Calculated properties

When an ordered monolayer of the aminosilane C16H37NSi (O-H* + R-SiMe2(NMe2) → O-SiMe2R* + HNMe2, R = dodecyl) on α-quartz SiO2(0001) with 9.7 geminal silanols per nm² (3.25 molecules per nm², 2 per cell) is calculated with rev-vdW-DF2 (remark: not checked against measurements), the reaction energy per molecule (from the uncoated surface and the gas, negative if favourable) is -0.98 eV and the reaction energy per area (from the uncoated surface and the gas, negative if favourable) is -3.2 eV/nm².
When an ordered monolayer of the amine C4H11N (R-NH2 → RNH2*, R = butyl) on bare Cu(100) (3.94 molecules per nm², 1 per cell) is calculated with r²SCAN+rVV10 on rev-vdW-DF2 geometries (remark: not checked against measurements), the reaction energy per molecule (from the uncoated surface and the gas, negative if favourable) is -1.12 eV and the work function of the uncoated surface is 4.66 eV.
When an ordered monolayer of the silanetriol C4H12O3Si (O-H* + R-Si(OH)3 → O-Si(OH)2R* + H2O, R = butyl) on β-Si3N4(0001) surface bearing 6.0 OH and 6.0 NH per square nanometer (2 molecules per nm², 1 per cell) is calculated with r²SCAN+rVV10 on rev-vdW-DF2 geometries (remark: not checked against measurements; the silanes aren't cross-linked), the reaction energy per molecule (from the uncoated surface and the gas, negative if favourable) is -0.94 eV.
When an ordered monolayer of the carboxylic acid C3H6O2 (R-COOH → RCOO* + ½ H2, R = ethyl) on clean TiN(100) surface (3.74 molecules per nm², 1 per cell) is calculated with BEEF-vdW on rev-vdW-DF2 geometries (remark: not checked against measurements), the reaction energy per molecule (from the uncoated surface and the gas, negative if favourable) is -2.16 eV and the work function of the uncoated surface is 3.15 eV.
We ran rev-vdW-DF2 on an ordered monolayer of the phosphonic acid C11H25O4P (R-PO(OH)2 → RPO3H* + H*, R = 11-hydroxyundecyl, H* on a surface anion) on clean anatase TiO2(101) surface (5.17 molecules per nm², 2 per cell) (remark: not checked against measurements; protons moved, so the layer isn't quite the equation's product) and found that its reaction energy per molecule (from the uncoated surface and the gas, negative if favourable) is -2.86 eV and its reaction energy per area (from the uncoated surface and the gas, negative if favourable) is -14.8 eV/nm².
When an ordered monolayer of the thiol C11H24OS (R-SH → RS* + H*, R = 11-hydroxyundecyl, H* on a surface anion) on α-Al2O3 (surface orientation (0001), no adsorbates) (3.41 molecules per nm², 2 per cell) is calculated with rev-vdW-DF2 (remark: not checked against measurements), the reaction energy per molecule (from the uncoated surface and the gas, negative if favourable) is -2.34 eV and the reaction energy per area (from the uncoated surface and the gas, negative if favourable) is -8.0 eV/nm².
We ran BEEF-vdW on rev-vdW-DF2 geometries on an ordered monolayer of the thiol C8H18S (R-SH → RS* + H*, R = octyl, H* on a surface anion) on clean (-111) surface of monoclinic HfO2 (2.29 molecules per nm², 1 per cell) (remark: not checked against measurements) and found that its reaction energy per molecule (from the uncoated surface and the gas, negative if favourable) is -1.53 eV.
We ran BEEF-vdW on rev-vdW-DF2 geometries on an ordered monolayer of the phosphonic acid C6H7O3P (R-PO(OH)2 → RPO3H* + ½ H2, R = phenyl) on adsorbate-free Mo(110) surface (4.77 molecules per nm², 2 per cell) (remark: not checked against measurements) and found that its reaction energy per molecule (from the uncoated surface and the gas, negative if favourable) is -2.55 eV and its work function of the uncoated surface is 4.79 eV.
When an ordered monolayer of the sulfonic acid C12H26O3S (R-SO3H → RSO3* + H*, R = dodecyl, H* on a surface anion) on clean (001) surface of monoclinic WO3 (3.69 molecules per nm², 2 per cell) is calculated with optB88-vdW on rev-vdW-DF2 geometries (remark: not checked against measurements; protons moved, so the layer isn't quite the equation's product), the reaction energy per molecule (from the uncoated surface and the gas, negative if favourable) is -2.79 eV.
When an ordered monolayer of the amine C8H19N (R-NH2 → RNH2*, R = octyl) on adsorbate-free W(110) surface (4.04 molecules per nm², 2 per cell) is calculated with optB88-vdW on rev-vdW-DF2 geometries (remark: not checked against measurements), the reaction energy per molecule (from the uncoated surface and the gas, negative if favourable) is -1.98 eV.
We ran optB88-vdW on rev-vdW-DF2 geometries on an ordered monolayer of the carboxylic acid C12H24O2 (R-COOH → RCOO* + ½ H2, R = undecyl) on adsorbate-free Ru(0001) surface (4.54 molecules per nm², 2 per cell) (remark: not checked against measurements) and found that its reaction energy per molecule (from the uncoated surface and the gas, negative if favourable) is -2.71 eV.
We ran rev-vdW-DF2 on an ordered monolayer of the carboxylic acid C5H10O2 (R-COOH → RCOO* + ½ H2, R = butyl) on adsorbate-free Co(0001) surface (3.81 molecules per nm², 1 per cell) (remark: not checked against measurements) and found that its reaction energy per molecule (from the uncoated surface and the gas, negative if favourable) is -1.30 eV, its reaction energy per area (from the uncoated surface and the gas, negative if favourable) is -5.0 eV/nm² and its work function of the uncoated surface is 5.23 eV.
We ran rev-vdW-DF2 on an ordered monolayer of the thiol C2H6S (R-SH → RS* + H*, R = ethyl, H* on a surface anion) on bare monoclinic ZrO2(-111) (4.51 molecules per nm², 2 per cell) (remark: not checked against measurements; protons moved, so the layer isn't quite the equation's product) and found that its reaction energy per molecule (from the uncoated surface and the gas, negative if favourable) is -1.21 eV and its reaction energy per area (from the uncoated surface and the gas, negative if favourable) is -5.4 eV/nm².
We ran rev-vdW-DF2 on an ordered monolayer of the amine C18H39N (R-NH2 → RNH2*, R = octadecyl) on clean Cu2O(111) surface (3.23 molecules per nm², 1 per cell) (remark: not checked against measurements; a non-stoichiometric surface may be more stable; includes a rearrangement of the surface) and found that its reaction energy per molecule (from the uncoated surface and the gas, negative if favourable) is -3.01 eV and its reaction energy per area (from the uncoated surface and the gas, negative if favourable) is -9.7 eV/nm².
When an ordered monolayer of the thiol C4H10S (R-SH → RS* + ½ H2, R = butyl) on bare Ni(111) (4.81 molecules per nm², 1 per cell) is calculated with optB88-vdW on rev-vdW-DF2 geometries (remark: not checked against measurements), the reaction energy per molecule (from the uncoated surface and the gas, negative if favourable) is -2.02 eV.
We ran optB88-vdW on rev-vdW-DF2 geometries on an ordered monolayer of the thiol C12H26S (R-SH → RS* + ½ H2, R = dodecyl) on bare Ag(111) (4.63 molecules per nm², 1 per cell) (remark: not checked against measurements; without the metal adatoms that real thiolates bind) and found that its reaction energy per molecule (from the uncoated surface and the gas, negative if favourable) is -2.07 eV.